crystal & case & method & remark & isotropic ²⁵Mg hyperfine coupling a [MHz] & axial ²⁵Mg hyperfine coupling b (A∥ = a + 2b) [MHz] \\
\hline
monoclinic HfO₂ & pair made of a Mg-for-Hf substitution and a S-for-O substitution (MgHf–SO), charge -1, spin 1/2, on the O site with 3 Hf at a mean 2.08 Å, about C1 symmetry, nucleus: Mg with 4 O at 1.95 to 2.21 Å and 1 S at 2.36 Å, part of the defect, 2.36 Å from the atom with the most spin & hybrid DFT (HSE06) & this charge is never the stable one; the isotropic part lacks core polarization & -0.83 & -0.45 \\